We ran r2SCAN meta-GGA on WAs$_2$(10-1) surface (C2/m) and found that its workfunction is 5.09 eV.